Computed values

compound; case; theory; remark; ETS − EIS, with the reactants adsorbed separately as the initial state [eV]
reaction Pt(CH3)3(Cp)* + H* → Pt(CH3)3* + CpH* on Si-terminated PtSi(011) (axes b < a < c); -; optB88-vdW//rev-vdW-DF2; "the same calculation in rev-vdW-DF2 missed its lab check; the path may rise further; a much lower path may exist; only an estimate, as no saddle converged"; 1.28
the reaction Rh(acac)(CO)2* + O* → Rh(CO)2* + CH3C(O)2CHC(CH3)O* on Rh(111); acac: acetylacetonate; rev-vdW-DF2; "this method missed its lab check; the saddle is only one stage's, and another may be higher; DFT didn't follow the whole path"; 1.66
Al(CH3)3(ads) + TiI4(ads) → Al(CH3)3I(ads) + TiI3(ads) on Al-terminated γ-TiAl(110); -; rev-vdW-DF2; "this method missed its lab check; an adsorbed state has a lower form, perhaps behind a barrier; the saddle is only one stage's, and another may be higher; DFT didn't follow the whole path; the top lies below the separated reactants or products"; -0.72
elementary step *WOCl4 + *AlH2 → *WOCl3 + *AlH2Cl on the W(110) surface; -; rev-vdW-DF2; "this method missed its lab check; close to its periodic image, so may depend on the cell's size; the barrier may be far too high, as the path may not begin at the reactant's lowest pose; only an estimate, as no saddle converged"; 0.66
the reaction CHC(O)CHCC(C)CC* + O* → CCC(C)CCHC(C)O* + OH* on Ru(10-11); -; rev-vdW-DF2; this method missed its lab check; 1.71
surface step C2H5* + O* → CH3CH* + OH* on the (111) face of platinum; -; RPBE//rev-vdW-DF2; -; 1.37
surface reaction RhCl(PF3)2(ads) + Al(ads) → Rh(PF3)2(ads) + AlCl(ads) on Al/Rh-terminated RhAl(110); -; rev-vdW-DF2; this method missed its lab check; 0.16
surface reaction W(CH3)6* + H* → W(CH3)5* + CH4* on the Si-terminated (112) surface of tetragonal WSi2; -; r2SCAN+rVV10//rev-vdW-DF2; the same calculation in rev-vdW-DF2 missed its lab check; 1.07
the reaction MoO(OH)Br2* + H* → MoOBr2* + H2O* on Mo(111); -; RPBE//rev-vdW-DF2; "the barrier may be far too high, as the path may not begin at the reactant's lowest pose; only an estimate, as no saddle converged; further bonds break past the saddle"; 1.12
surface step CH3CH(CH)NC(CH3)NCH(CH2)CH3* + O* → CH3CH(CH)NC(CH3)NCH(CH)CH3* + OH* on the (0001) face of cobalt; -; r2SCAN+rVV10//rev-vdW-DF2; "the same calculation in rev-vdW-DF2 missed its lab check; its magnetic state may differ from rev-vdW-DF2's; the barrier may be far too high, as the path may not begin at the reactant's lowest pose"; 0.88
reaction TiF4* + SiH3* → TiF3* + SiH3F* on Si-terminated C49-TiSi2(021) (axes a < c < b); -; rev-vdW-DF2; "this method missed its lab check; only an estimate, as no saddle converged; further bonds break past the saddle"; 0.55
the reaction acac* + CH3OH* → Hacac* + CH3O* on Ir(211); Hacac: acetylacetone (enol), acac: acetylacetonate; rev-vdW-DF2; this method missed its lab check; 0.59